Task: estimate the revPBE result for rutile niobium(IV) oxide (P4_2/mnm).
Answer: density of states within about 0.2 eV of the Fermi energy 0.537 states/eV per atom

Q: What does GGA-PBE give for hexagonal TaSiC2 (P6_3mc) (P3m1 order with 50% unlike pairs) (remark: doubtful: the average over energy may be far from the value at the Fermi level itself, and can even change the other way)?
A: The density of states within about 0.4 eV of the Fermi energy is 0.362 states/eV per atom.

Q: What does SevenNet-l3i5 (machine-learned potential) give for trigonal Mg3CdZn2O6 (P3m1) (-1% biaxial strain in the (0001) plane)?
A: The strain energy is 1.396 meV atom⁻¹ and the average in-plane stress (σxx + σyy)/2 (tensile > 0) is -1.740 GPa.

Q: What does GGA-PBE give for Al2PAs (R3m) (+3.6% biaxial strain in the (0001) plane)?
A: The calculated min. direct gap is 1.526 eV.

Q: What does AM05 give for Cd4SSe3 (Cm) (+1% uniaxial strain along [010])?
A: The strain energy is 0.377 meV atom⁻¹ and the stress along the uniaxial loading direction (positive for tension) is 0.461 GPa.

Q: What does GGA-PBEsol give for rhombohedral CdHgZr2S6 (R32) (+1.6% biaxial strain in the (0001) plane, other dimensions held) (remark: doubtful)?
A: The direction-averaged hole mass mh (harmonic mean) is 0.412 m_e.

Q: What does GGA-PBEsol give for monoclinic Al2P3 (C2/m)?
A: The calculated density is 2.581 g cm⁻³, the mean NN distance is 2.312 Å, the unit-cell edge length a is 5.506 Å, the lattice parameter b is 16.47 Å, the length of lattice vector c is 4.266 Å and the β (conventional cell) is 102.2 deg.

Q: What does MS2 give for cubic Fe3Ge (Pm-3m)?
A: The net spin moment is 1.62 μ_B/atom.
Experimentally, Fe3Ge (Pm-3m) has a saturation moment per atom of 1.65 μB (cubic L1_2 (ε1), 0 K).

Q: What does GGA-PBEsol give for KBe2BO3F2 (R32) (started as R32)?
A: The static relative permittivity is 5.7.

Task: estimate the EAM (force field) result for tetragonal AgCuAl6 (P4/mmm) (-0.8% biaxial strain in the (001) plane).
Answer: cell volume per atom 16.0 Å³/atom

Q: What does GGA-PBEsol give for tetragonal ScHf2TaO8 (I-4)?
A: The unit-cell edge length a is 5.009 Å, the length of lattice vector c is 10.28 Å, the calculated density is 9.159 g cm⁻³, the mean NN distance is 2.001 Å, the shortest Sc–neighbor distance in the first coordination shell is 2.078 Å and the maximum first-shell bond length around scandium is 2.078 Å.

Q: What does GLLB-SC give for monoclinic ordered In0.75Ga0.25N (C2/m) (+1.6% biaxial strain in the (001) plane)?
A: The effective mass of electrons is 0.09 m_e.